Calculated properties

Hg3V2O6 (P-1)
functional: r²SCAN+rVV10
volume: 15.0 Å³/atom

PtTi4O10 (platinum titanium oxide) (I4_1/a, tetragonal)
functional: DFT-r2SCAN
net magnetic moment: 0.00 μB/atom

WO2 (Pna21), (111) surface
functional: r²SCAN+U
remark: may be polar
surface energy: 1.70 J/m2

MnU2N4 (I4/mmm), neutral N vacancy
functional: DFT-r2SCAN
change of the net moment by a vacancy: 0.00 μB